At the RPBE level, an isolated Ti adatom on F-terminated TiN(111) (a full F monolayer in place of the next N layer) (including reactions with the surface) (remark: the same calculation in r2SCAN+rVV10 missed its lab check; it reacts with the surface, and a lower structure may well be missing; an idealized termination) shows an E_bind vs. free atom (> 0 if bound) of 3.08 eV.

At the r2SCAN+rVV10 level, one adsorbed Rh atom on an Cu(100) substrate (no reaction with the surface) (remark: this method missed its lab check) shows an E_bind vs. free atom (> 0 if bound) of 4.10 eV.

At the HSE06+D3(BJ)//r2SCAN+rVV10 level, a single Co adatom on α-cristobalite SiO2(101) with 4.9 Si-CH3 per nm² (no reaction with the surface) (remark: the same calculation in r2SCAN+rVV10 missed its lab check; rests on an intact structure that is metastable against reacting with the surface; the program warned about an electronic state) shows an E_bind vs. free atom (> 0 if bound) of 0.26 eV.

At the HSE06+D3(BJ)//r2SCAN+rVV10 level, an isolated Pt atom on a single MoS2 layer (no reaction with the surface) (remark: the same calculation in r2SCAN+rVV10 missed its lab check) shows an E_bind vs. free atom (> 0 if bound) of 3.00 eV.

According to r2SCAN+rVV10, an individual Zn adatom on a bare (-111)-oriented monoclinic HfO2 substrate (no reaction with the surface) (remark: this method missed its lab check) has an E_bind vs. free atom (> 0 if bound) of 0.54 eV.

According to PBEsol, an isolated Ag adatom on H-passivated Si(111) with one H per top-layer Si atom (no reaction with the surface) (remark: the same calculation in r2SCAN+rVV10 missed its lab check) has an E_bind vs. free atom (> 0 if bound) of 0.93 eV.

According to PBEsol, one Rh adatom on H-terminated Ru(0001) with H in every fcc hollow (including reactions with the surface) (remark: the same calculation in r2SCAN+rVV10 missed its lab check; it reacts with the surface, and a lower structure may well be missing) has an E_bind vs. free atom (> 0 if bound) of 4.87 eV.

At the r2SCAN+rVV10 level, an Au adatom on bare GaAs(110) (no reaction with the surface) (remark: this method missed its lab check) shows an E_bind vs. free atom (> 0 if bound) of 2.47 eV.

At the HSE06+D3(BJ)//r2SCAN+rVV10 level, an isolated Ta atom on a single WSe2 layer (no reaction with the surface) (remark: the same calculation in r2SCAN+rVV10 missed its lab check; rests on an intact structure that is metastable against reacting with the surface) shows an E_bind vs. free atom (> 0 if bound) of 1.98 eV.

At the PBEsol level, a Rh adatom on bare RuAl(110) (no reaction with the surface) (remark: the same calculation in r2SCAN+rVV10 missed its lab check) shows an E_bind vs. free atom (> 0 if bound) of 5.72 eV.

According to RPBE, a single Co adatom on Mo(110) (unreacted with the surface) (remark: the same calculation in r2SCAN+rVV10 missed its lab check) has an E_bind vs. free atom (> 0 if bound) of 3.95 eV.

According to r2SCAN+rVV10, isolated Ti_ad on θ-TaN(0001) (clean, Ta termination) (no reaction with the surface) (remark: this method missed its lab check; the program warned about an electronic state; the slab's magnetism may be an artefact) has an E_bind vs. free atom (> 0 if bound) of 5.23 eV.